Task: estimate the DFT (r2SCAN) result for Cd4Zn11TiSe16 (I-42m) (remark: the magnetic order is undecided).
Answer: site magnetic moment (max.) 1.46 μ_B, saturation magnetic polarisation Js 0.03 T and min(E_non-FM) − EFM 1 meV per magnetic atom